Calculated properties

r2SCAN+rVV10 gives a 3-atom manganese nucleus on the surface of monolayer MoTe2 (most stable structure that is 3D or stands on the surface) (remark: an atom lies within the surface) a minimum Mn-Mn interatomic distance in the cluster of 2.10 Å, a shortest bond length to surface Te of 2.40 Å, a Σq_Bader over the cluster atoms of 1.02 e, a total Hirshfeld spin moment of the cluster of 3.7 Bohr magnetons and a cluster/support interaction energy with the isolated cluster kept at its adsorbed geometry (positive for attraction) of 2.88 eV.